First-principles data

crystal	space group	system	theory	remark	result
YPd2Ga	Pnma, no. 62	-	DFT (LDA)	-	DOS near E_F (about ±0.4 eV) 0.514 states/eV per atom
SrNbIr	P4/nmm, no. 129	Hf replacing Nb (Hf(Nb)), 1 in 8	OFR2	doubtful: it includes the strain energy of another functional's geometry	ΔE_sub -0.76 eV
Hf2NbPd15Si3	Cmmm, no. 65	-	DFT (PBEsol)	-	formation enthalpy -0.74 eV/atom
Ti2ZnSn	I4/mmm, no. 139	(100) surface, 4.0 Å film	r2SCAN+D3(BJ)	-	electron work function 4.10 eV